First-principles data

ordered Hf0.5Zr0.5O2 [P2_1, monoclinic], fluorine atom occupying an oxygen lattice site (F_O), ordered alloy, 2a site coordinated by 2 Zr, 1 Hf and 1 O at an average distance of 2.21 Å / hybrid DFT (HSE06) (remark: a charge may not be stable; this method missed its lab check on levels) / emission width at 300 K (hole capture at charge 0): 0.62 eV
zinc blende Al0.67Sc0.33N with Y on 2.08% of the cation sites, stress-free, one quasi-random Al31Sc16YN48 cell / DFT-LDA (remark: not checked against measurements) / energy relative to the wurtzite phase: 112.8 meV per formula unit
gaseous AlF2Br, name: bromodifluoroaluminium / binary-encounter-Bethe (BEB) theory on Hartree-Fock orbitals with an ωB97M-V threshold (remark: not checked against measurements) / total electron-impact ionization cross section at 100 eV: 7.40 Å² / total electron-impact ionization cross section at 200 eV: 6.13 Å² / total electron-impact ionization cross section at 500 eV: 3.75 Å² / total electron-impact ionization cross section at 1000 eV: 2.32 Å²
InP (F-43m) with Se on 1.56% of the P sites (3.1×10²⁰ cm⁻³), periodic array of neutral dopants, at the undoped r2SCAN+rVV10 lattice, no spin-orbit coupling / LAK on r²SCAN geometries (remark: the same calculation in HSE06 missed its lab check; the sampled k-points may miss some valleys) / rise of the absorption edge (undoped host with as many electrons in jellium): 0.806 eV / optical effective mass (undoped host with as many electrons in jellium): 0.280 m_e / unscreened plasma energy (undoped host with as many electrons in jellium): 1.23 eV